trigonal Pd₇Au₂ (P3̄1m, no. 162), 197Au Mössbauer effect by r²SCAN => QS(Au) 0.15 mm/s, Au-site V_zz 1.38 ×10²¹ V/m², Au quadrupolar asymmetry parameter η_Q 0.00
orthorhombic Zr₃RuIr₂ (Cmmm, no. 65), 193Ir Mössbauer effect by r²SCAN => QS(Ir) 0.89 mm/s, Ir-site V_zz 5.79 ×10²¹ V/m², Ir quadrupolar asymmetry parameter η_Q 0.04
orthorhombic Ti₆IrGa₅ (Immm, no. 71), 193Ir Mössbauer effect by r²SCAN => QS(Ir) -3.71 mm/s, Ir-site V_zz -23.9 ×10²¹ V/m², Ir quadrupolar asymmetry parameter η_Q 0.24
double perovskite Pr₂MgIrO₆, 193Ir Mössbauer effect by r²SCAN => QS(Ir) -4.44 mm/s, Ir-site V_zz -28.7 ×10²¹ V/m², Ir quadrupolar asymmetry parameter η_Q 0.15
monoclinic Ba₂PtAuZn (P2₁/m, no. 11), 197Au Mössbauer effect by r²SCAN => QS(Au) 1.90 mm/s, Au-site V_zz 17.9 ×10²¹ V/m², Au quadrupolar asymmetry parameter η_Q 0.07
orthorhombic Ba₃IrZn₂ (Pnma, no. 62), 193Ir Mössbauer effect by r²SCAN => QS(Ir) 2.34 mm/s, Ir-site V_zz 15.2 ×10²¹ V/m², Ir quadrupolar asymmetry parameter η_Q 0.08
CoRh2Ir (Pmmm), 193Ir Mössbauer spectrum by r²SCAN => QS(Ir) 0.36 mm/s, Ir-site V_zz 2.31 ×10²¹ V/m², Ir quadrupolar asymmetry parameter η_Q 0.08
triclinic PtAuF₆ (P1̄, no. 2), 197Au Mössbauer effect by r²SCAN => QS(Au) -3.26 mm/s, Au-site V_zz -30.4 ×10²¹ V/m², Au quadrupolar asymmetry parameter η_Q 0.25
BaPd2AuP (P4/nmm), 197Au Mössbauer spectrum by r²SCAN => QS(Au) -3.12 mm/s, Au-site V_zz -29.4 ×10²¹ V/m², Au quadrupolar asymmetry parameter η_Q 0.00
Mg2AuAl3 (P63/mmc), 197Au Mössbauer spectrum by r²SCAN => QS(Au) -1.58 mm/s, Au-site V_zz -14.9 ×10²¹ V/m², Au quadrupolar asymmetry parameter η_Q 0.00
rhombohedral Mg₄AuGa (R3̄m, no. 166), 197Au Mössbauer effect by r²SCAN => QS(Au) -0.03 mm/s, Au-site V_zz -0.26 ×10²¹ V/m², Au quadrupolar asymmetry parameter η_Q 0.00
tetragonal K₂NaIrO₄ (I4̄, no. 82), 193Ir Mössbauer effect by r²SCAN => QS(Ir) 3.37 mm/s, Ir-site V_zz 21.8 ×10²¹ V/m², Ir quadrupolar asymmetry parameter η_Q 0.00
tetragonal Y₃Ir₂Pd (P4/mmm, no. 123), 193Ir Mössbauer effect by r²SCAN => QS(Ir) 0.52 mm/s, Ir-site V_zz 3.36 ×10²¹ V/m², Ir quadrupolar asymmetry parameter η_Q 0.00
orthorhombic La₃IrSn (Pnma, no. 62), 193Ir Mössbauer effect by r²SCAN => QS(Ir) 4.74 mm/s, Ir-site V_zz 30.5 ×10²¹ V/m², Ir quadrupolar asymmetry parameter η_Q 0.21
SrMg2AuSn (I4mm), 197Au Mössbauer spectrum by r²SCAN => QS(Au) -1.45 mm/s, Au-site V_zz -13.6 ×10²¹ V/m², Au quadrupolar asymmetry parameter η_Q 0.00
monoclinic SrCa₃Au (P2₁/m, no. 11), 197Au Mössbauer effect by r²SCAN => QS(Au) -1.65 mm/s, Au-site V_zz -15.5 ×10²¹ V/m², Au quadrupolar asymmetry parameter η_Q 0.12